{"formula": "MFM capacitor at 0 V (ferroelectric: tetragonal P4mm PbZr₀.₅Ti₀.₅O₃ (001), both electrodes: Ag (001))", "case": "17 cation planes thick, ending in PbO, ordered alloy, fcc Ag strained to fit the film, single domain, planes counted from the interface that the polarization points away from", "xc": "r2SCAN+rVV10", "remark": "not checked against measurements; an interface reacted", "electronic density of states D(EF) in cation layer 13 [per eV per cation]": 0.00010, "electronic density of states D(EF) in cation layer 14 [per eV per cation]": 0.00087, "electronic density of states D(EF) in cation layer 15 [per eV per cation]": 0.0036, "electronic density of states D(EF) in cation layer 16 [per eV per cation]": 0.021, "electronic density of states D(EF) in cation layer 17 [per eV per cation]": 0.16}
{"formula": "MFM capacitor at 0 V (ferroelectric: tetragonal P4mm BaTiO₃ (001), both electrodes: Cr (001))", "case": "16 cation planes thick, ending in TiO2 below and BaO above, bcc Cr strained to fit the film, single domain, polarized away from the top interface, planes counted from the interface that the polarization points away from", "xc": "r2SCAN+rVV10", "remark": "not checked against measurements; an interface reacted", "electronic density of states D(EF) in cation layer 13 [per eV per cation]": 0.0026, "electronic density of states D(EF) in cation layer 14 [per eV per cation]": 0.19, "electronic density of states D(EF) in cation layer 15 [per eV per cation]": 0.011, "electronic density of states D(EF) in cation layer 16 [per eV per cation]": 0.40}
{"formula": "a shorted capacitor of tetragonal (P4mm) BaTiO3 (001) between Pd(001) electrodes", "case": "16 cation planes thick, ending in TiO2 below and BaO above, fcc Pd strained to fit the film, abrupt single-domain model, polarized toward the top interface, reached by spontaneous reversal from the opposite polarity, planes counted from the interface that the polarization points away from", "xc": "r2SCAN+rVV10", "remark": "not checked against measurements", "electronic density of states D(EF) in cation layer 13 [per eV per cation]": 0.00049, "electronic density of states D(EF) in cation layer 14 [per eV per cation]": 0.00012, "electronic density of states D(EF) in cation layer 15 [per eV per cation]": 0.011, "electronic density of states D(EF) in cation layer 16 [per eV per cation]": 0.018}
{"formula": "a shorted capacitor of tetragonal (P4mm) PbTiO3 (001) between SrO-ended SrRuO3(001) electrodes", "case": "13 cation planes thick, ending in TiO2, cubic perovskite SrRuO3 strained to fit the film, abrupt single-domain model, polarity named as it started, planes counted from the interface that the polarization points away from", "xc": "r2SCAN+rVV10", "remark": "not checked against measurements; the film lost most of its polarization as it relaxed", "electronic density of states D(EF) in cation layer 13 [per eV per cation]": 0.016}
{"formula": "a shorted capacitor of tetragonal (P4mm) PbTiO3 (001) between V(001) electrodes", "case": "16 cation planes thick, ending in TiO2 below and PbO above, bcc V strained to fit the film, abrupt single-domain model, polarized away from the top interface, planes counted from the interface that the polarization points away from", "xc": "r2SCAN+rVV10", "remark": "not checked against measurements; the electrode is strained by up to 7.9%", "electronic density of states D(EF) in cation layer 13 [per eV per cation]": 0.0066, "electronic density of states D(EF) in cation layer 14 [per eV per cation]": 0.65, "electronic density of states D(EF) in cation layer 15 [per eV per cation]": 0.013, "electronic density of states D(EF) in cation layer 16 [per eV per cation]": 0.45}
{"formula": "MFM capacitor at 0 V (ferroelectric: tetragonal P4mm BaTiO₃ (001), both electrodes: Rh (001))", "case": "16 cation planes thick, ending in TiO2 below and BaO above, fcc Rh strained to fit the film, abrupt single-domain model, polarized toward the top interface, reached by spontaneous reversal from the opposite polarity, planes counted from the interface that the polarization points away from", "xc": "r2SCAN+rVV10", "remark": "not checked against measurements", "electronic density of states D(EF) in cation layer 13 [per eV per cation]": 0.00058, "electronic density of states D(EF) in cation layer 14 [per eV per cation]": 0.00013, "electronic density of states D(EF) in cation layer 15 [per eV per cation]": 0.011, "electronic density of states D(EF) in cation layer 16 [per eV per cation]": 0.017}
{"formula": "CoAl(001)/KNbO₃(001)/CoAl(001) capacitor (P4mm film, Co-terminated electrodes) under short-circuit boundary conditions", "case": "17 cation layers, NbO₂-terminated, CsCl-type CoAl strained to match the film, abrupt interfaces, single domain, layers numbered from the interface the polarization points away from", "xc": "r2SCAN+rVV10", "remark": "not checked against measurements", "electronic density of states D(EF) in cation layer 13 [per eV per cation]": 0.0071, "electronic density of states D(EF) in cation layer 14 [per eV per cation]": 0.00032, "electronic density of states D(EF) in cation layer 15 [per eV per cation]": 0.029, "electronic density of states D(EF) in cation layer 16 [per eV per cation]": 0.0023, "electronic density of states D(EF) in cation layer 17 [per eV per cation]": 0.091}